Simulation summary

Task: estimate the r²SCAN result for Cr₂FeGaN (P4/mmm).
Answer: maximum local spin moment 2.331 μ_B

Task: estimate the LDA result for K₄Re₂OCl₁₀ (Fmmm) (remark: not the ground state).
Answer: maximum local spin moment 0.758 μ_B

Task: estimate the PBEsol+U result for α-Cu₃V₂O₈ (P-1).
Answer: maximum local spin moment 0.704 μ_B

Q: What does HSE06 give for Cs₂K₂OsO₄ (C2/m)?
A: The maximum local spin moment is 0.995 μ_B.